r²SCAN gives cubic Ti2WAl in Fm-3m a Wulff-averaged surface energy of 2.46 J/m^2, a fractional area of the dominant set of symmetry-equivalent faces on the Wulff polyhedron of 43 %, an equilibrium morphology flatness of 1, a degree of elongation of the equilibrium particle shape of 1, a sphericity Ψ of the equilibrium particle shape of 0.98 and a formation energy ΔEf for a 5 nm crystallite of 0.027 eV/atom.